At the SevenNet-0 (machine-learned potential) level, PtMnSe2 (space group P-3m1) shows a formation energy of -0.25 eV/atom.
According to PBE, NbZrTiN3 (space group P3m1) (remark: doubtful: it includes the strain energy of another functional's geometry) has a formation energy of -1.66 eV/atom.
At the r2SCAN+rVV10 level, Ga4AlP5 (space group R3m) (remark: doubtful: it includes the strain energy of another functional's geometry) shows a formation energy of -0.55 eV/atom.
At the r2SCAN level, Pb3Si2C3 (space group P3m1) (remark: doubtful: it includes the strain energy of another functional's geometry) shows a formation energy of 0.87 eV/atom.
According to PBEsol, Cu4S2TeSe (space group P-6m2) has a formation energy of -0.04 eV/atom.
At the AM05 level, In2Cu3Ag3 (space group Pmm2) shows a formation energy of 0.05 eV/atom.
According to r2SCAN, NaCl-type SnS (remark: doubtful: it includes the strain energy of another functional's geometry) has a formation energy of -0.41 eV/atom. When SnS (Pnma) is measured, the formation enthalpy is -100 kJ/mol (298 K).
At the PBEsol level, GdLaO3 (space group P3m1) shows a formation energy of -3.53 eV/atom.
According to r2SCAN, NaLiTaNbO6 (space group R3) (remark: doubtful: it includes the strain energy of another functional's geometry) has a formation energy of -2.78 eV/atom.
At the r2SCAN level, RuZrSr2O6 (space group P4/mmm) (remark: doubtful: it includes the strain energy of another functional's geometry) shows a formation energy of -2.78 eV/atom.
According to PBEsol, MoNb2N3 (space group Immm) (remark: doubtful: it includes the strain energy of another functional's geometry) has a formation energy of -1.07 eV/atom.
According to PET-OMat-S (machine-learned potential), Ge2Sc2Te5 (space group P-3m1) (P-3m1 order with 14% unlike pairs) (remark: doubtful: it includes the strain energy of another functional's geometry) has a formation energy of -0.69 eV/atom.